{"compound": "hydrolytic cleavage of the Si-Si bond of Si(SiH3)F2-SiH3 in liquid water (cluster model for Si)", "system": "associative mechanism, in pure water, 3 extra water molecules treated explicitly", "method": "ωB97M-V/SMD//B3LYP-D4", "remark": "this method missed its lab check", "ΔG‡(25 °C, largest rise from reactants or any earlier minimum) [kJ mol⁻¹]": 79.3, "log10 of the reaction rate per bond in 1/s from the Eyring equation for pure water at 25 °C": -1.1}
{"compound": "Si-Ge oxidation reaction of Si(GeH3)2(OH)-GeH3 (a molecular model of SiGe) with aqueous peroxyacetic acid", "system": "1 M etchant plus 3 more explicit water molecules, one-step oxidation channel, not the lowest channel identified", "method": "ωB97M-V/C-PCM//B3LYP-D4", "remark": "this method missed its lab check; ωB97M-V's barriers for Ge and SiGe are far above those from measured etch rates", "ΔG‡(25 °C, largest rise from reactants or any earlier minimum) [kJ mol⁻¹]": 109.3}
{"compound": "HCl-mediated In–O bond scission in the In2O3 model cluster In(OH)F(H2O)-OIn(OH)2(H2O) in water", "system": "3 extra explicit H2O, [etchant] = 1 M (pre-associated), not the lowest path found, metal first coordinates the incoming group", "method": "LC-ωPBE-D3(BJ)/SMD//B3LYP-D4", "remark": "this method missed its lab check; the metal has fewer neighbors than in many solids, so may react far more easily than its film; the metal may hold too few waters; ωB97M-V's barriers on metals are below measured ones; forms with a further bridge, which can be much lower, were left out", "ΔG‡(25 °C, largest rise from reactants or any earlier minimum) [kJ mol⁻¹]": 43.2}
{"compound": "neutral aqueous hydrolysis of SiH2(SiH3)-H (a molecular model of silicon) at the Si–H bond", "system": "neat H₂O, 3 added explicit H₂O, associative route other than the lowest-lying one located", "method": "PBE0-D3(BJ)/SMD//B3LYP-D4", "remark": "this method missed its lab check", "ΔG‡(25 °C, largest rise from reactants or any earlier minimum) [kJ mol⁻¹]": 121.0}
{"compound": "the aqueous cleavage of the Si-O bond of Si(OH)3-OGa(OH)2(H2O) (a cluster model of a silicate of Ga) by HF2⁻", "system": "3 further explicit waters, etchant at 1 mol/L, an alternative to the lowest path found, associative path", "method": "r2SCAN-D4/SMD//B3LYP-D4", "remark": "this method missed its lab check; the metal has fewer neighbors than in many solids, so may react far more easily than its film; the metal may hold too few waters; forms with a further bridge, which can be much lower, were left out", "ΔG‡(25 °C, largest rise from reactants or any earlier minimum) [kJ mol⁻¹]": 49.5}
{"compound": "Ge–O hydrolysis (cluster: GeCl(OH)2-OGeH3, model for: GeO2, reagent and solvent: water)", "system": "associative mechanism, in pure water, 3 extra water molecules treated explicitly", "method": "LC-ωPBE-D3(BJ)/SMD//B3LYP-D4", "remark": "this method missed its lab check", "ΔG‡(25 °C, largest rise from reactants or any earlier minimum) [kJ mol⁻¹]": 32.3, "log10 of the reaction rate per bond in 1/s from the Eyring equation for pure water at 25 °C": 7.1}
{"compound": "the aqueous oxidation of the Si-B bond of Si(OH)3-BH3⁻ (a cluster model of boron-doped silicon) by H2O2", "system": "3 further explicit waters, etchant at 1 mol/L, one-step oxidation", "method": "ωB97M-V/C-PCM//B3LYP-D4", "remark": "this method missed its lab check; B3LYP-D4 and ωB97M-V disagree, so the saddle may be misplaced; probably too high, as this functional overestimates saddles with a long O-O bond", "ΔG‡(25 °C, largest rise from reactants or any earlier minimum) [kJ mol⁻¹]": 134.7, "log10 k (Eyring, per bond, k in s⁻¹, 25 °C, 1 M etchant)": -10.8}
{"compound": "the aqueous cleavage of the Ge-H bond of Ge(SiH3)2(OH)-H (a cluster model of SiGe) by OH⁻", "system": "3 further explicit waters, etchant at 1 mol/L, an alternative to the lowest path found, associative path", "method": "LC-ωPBE-D3(BJ)/SMD//B3LYP-D4", "remark": "this method missed its lab check; ωB97M-V's barriers for Ge and SiGe are far above those from measured etch rates", "ΔG‡(25 °C, largest rise from reactants or any earlier minimum) [kJ mol⁻¹]": 109.8}